Calculated properties

DFT-r2SCAN predicts that La$_{2}$PtGa$_{7}$ (space group P$\bar{4}$m2) has a bare intraband plasma frequency ħω_p of 3.53 eV, a lowest unscreened intraband plasma energy over electric-field directions of 2.57 eV, a lowest volume plasmon energy E$_{p}$ of 13.57 eV, a quasi-static Q$_{LSPR}$ (−ε$_{1}$/ε$_{2}$) at 633 nm of 0.24, a solar absorptance of an opaque sample of 37 % and a T$_{vis}$ of a 10 nm film of 17 %.
DFT-r2SCAN predicts that Ti2CrRh (space group P4/mmm) has a reflectance at a wavelength of 450 nm of 55 %, a reflectance at a wavelength of 550 nm of 55 %, a reflectance at a wavelength of 633 nm of 56 % and a reflectance at a wavelength of 650 nm of 57 %.
r²SCAN+rVV10 predicts that C$_{14}$H$_{22}$ (space group P2$_{1}$/c) has a m$_{e}$* along b of 5.6 m_e, a conduction-band effective mass at 18° from [101] of 6.1 m_e and a conduction-band effective mass at 15° from [10$\bar{1}$] of 9.9 m_e.
DFT-r2SCAN gives Sc$_{6}$IrPt$_{5}$ (space group Cmmm) a theoretical band gap including spin-orbit coupling of 0.00 eV.
DFT-r2SCAN predicts that VPd$_{6}$Ga (space group P4/mmm) has an elastic constant C$_{11}$ of 231 GPa, an elastic constant C$_{12}$ of 156 GPa, an elastic constant C$_{13}$ of 158 GPa, an elastic constant C$_{33}$ of 220 GPa, an elastic constant C$_{44}$ of 92.7 GPa and an elastic constant C$_{66}$ of 94.9 GPa.
r²SCAN+U shifted to the HSE06 gap predicts that KFeInF$_{6}$ (space group C2/c) has a threshold energy for direct absorption of 1 per micrometer of 5.96 eV, a theoretical excess of the optical onset over the energy gap of 3.18 eV, a threshold energy for direct absorption of 10 per micrometer of 7.58 eV, a direct contribution to the absorption coefficient at 589 nm of 0.00 per μm and a maximum theoretical PV efficiency for a 0.5-micrometer-thick absorber (direct absorption only) of 0.3 %.
r²SCAN+U predicts that CaCuO$_{2}$ (space group P2$_{1}$/m) has a theoretical smallest direct band-gap energy E$_{g}$,dir of 1.73 eV.
DFT-r2SCAN gives W$_{4}$FeIr$_{5}$ (space group P4/mmm) a net spin moment of 0.00 μ_B/atom.
DFT-r2SCAN predicts that Ge2As2O7 (space group P-1) has an electron occupation of the 4p subshell per arsenic atom of 1.6, a centroid of the occupied As 4p PDOS (E$_{VBM}$ = 0) of -3.63 eV, an electron occupation of the 2p subshell per oxygen atom of 5.0 and a centroid of the occupied O 2p PDOS (E$_{VBM}$ = 0) of -2.98 eV.
DFT-r2SCAN predicts that SrNiGaGe$_{2}$ (space group I$\bar{4}$m2) has a highest nuclear quadrupole resonance frequency of germanium of 6.20 MHz.
DFT-r2SCAN gives ScNi2Ge2 (space group P4/nmm) a ρλ along the worst axis of 13.1 ×10⁻¹⁶ Ω m².
DFT-r2SCAN predicts that Sr2Au3In4Ga (space group P-4m2) has a 4d-projected local density of states at the Fermi level per eV per strontium atom of 0.47, a 5d-projected local density of states at the Fermi level per eV per gold atom of 0.087, a 5s-projected local density of states at the Fermi level per eV per indium atom of 0.051, a 5p-projected local density of states at the Fermi level per eV per indium atom of 0.49, a 4s-projected local density of states at the Fermi level per eV per gallium atom of 0.067 and a 4p-projected local density of states at the Fermi level per eV per gallium atom of 0.33.
r²SCAN shifted to the HSE06 gap + spin-orbit coupling predicts that BiInCl$_{6}$ (space group C2) has an index of refraction at 589 nm for light polarized perpendicular to the ab-plane of 2.01, an index of refraction along a at a wavelength of 589 nm of 2.08 and an index of refraction along b at a wavelength of 589 nm of 2.09.
r²SCAN+rVV10 predicts that CsKFe$_{2}$S$_{4}$ (space group C2) has a nearest-neighbour Fe–S distance of 2.22 Å, a nearest-neighbour K–S distance of 3.42 Å and a nearest-neighbour Cs–S distance of 3.47 Å.
r²SCAN+rVV10 shifted to the HSE06 gap gives C$_{15}$H$_{14}$N$_{2}$OS (space group P$\bar{1}$) a threshold energy for direct absorption of 1 per micrometer of 3.67 eV, a theoretical excess of the optical onset over the energy gap of 0.06 eV, a threshold energy for direct absorption of 10 per micrometer of 3.87 eV, a direct contribution to the absorption coefficient at 589 nm of 0.00 per μm and a maximum theoretical PV efficiency for a 0.5-micrometer-thick absorber (direct absorption only) of 0.6 %.
r²SCAN+rVV10 predicts that CsAsSe$_{2}$ (space group P2$_{1}$/c) has a theoretical smallest direct band-gap energy E$_{g}$,dir of 1.81 eV.
DFT-r2SCAN predicts that Sc$_{2}$HfZrP$_{4}$ (space group P2/m) has a ρλ along the worst axis of 14.9 ×10⁻¹⁶ Ω m².
DFT-r2SCAN gives TiTa$_{2}$NbB$_{4}$ (space group Pmm2) a ΔH$_{f}$ of -0.90 eV atom⁻¹.
r²SCAN+rVV10 shifted to the HSE06 gap predicts that BaSe$_{3}$ (space group Cmcm) has a refractive index in the long-wavelength limit of 2.45, a high-frequency dielectric constant of 5.99, a refractive index at 589 nm of 2.48, a birefringence in the long-wavelength limit of 0.269, a Δn(589 nm) of 0.579 and a threshold energy for direct absorption of 1 per micrometer of 0.93 eV.
DFT-HSE06 gives NiV$_{3}$S$_{6}$ (space group P$\bar{1}$) a theoretical band gap of 0.29 eV.
DFT-r2SCAN predicts that CaScGe (space group P4/nmm) has a reflectance at a wavelength of 450 nm of 44 %, a reflectance at a wavelength of 550 nm of 42 %, a reflectance at a wavelength of 633 nm of 47 % and a reflectance at a wavelength of 650 nm of 46 %.
r²SCAN+U gives GaCrO$_{3}$ (space group C2/c) a ∂E$_{g}$/∂p of 17.0 meV/GPa, a theoretical dE_g/d ln V of -3.26 eV, a theoretical slope of the minimum direct gap vs. ln(V/V$_{0}$) of -3.73 eV, a logarithmic volume derivative of the magnetic moment of 0.18 and a modulus of hydrostatic compression of 192 GPa.
r²SCAN+rVV10 gives Pd2Bi5 (space group C2/c) a nearest-neighbour Pd–Bi distance of 2.81 Å.
DFT-r2SCAN gives LaAuZn$_{4}$ (space group Cmcm) an electron occupation of the 3d subshell per zinc atom of 10 and an occupied Zn 3d band centre relative to E$_{F}$ of -7.34 eV.